Crystal & Symmetry & System & Theory & Computed band gap [eV] \\
\hline
In$_2$MnZnF$_6$ & Fm$\bar{3}$m & uniaxial strain ∥ [110]: -3%, transverse dimensions constant & hybrid DFT (HSE06) & 3.58 \\